Computed values

Compound	Symmetry	Case	Functional	Result
Ti2CN	P3m1	+1.2% uniaxial strain along [0001]	PET-OMat-S (machine-learned potential)	energy difference ΔE with respect to the unstrained lattice 1.729 meV/atom; tension-positive uniaxial stress 4.753 GPa
TaNb4N5	Cm	-2% uniaxial strain along [001]	PET-MAD-S 1.6 (machine-learned potential)	V/N 11 Å^3/atom
H2 K1 O3 P1 S1	Cm	under biaxial strain of +3% in the (100) plane	rSCAN	calculated direct gap E_g,dir 5.199 eV
In1 N4 Sc3	Pm-3m	-	PET-OMAD-S (machine-learned potential)	formation energy from the elements -1.5 eV per atom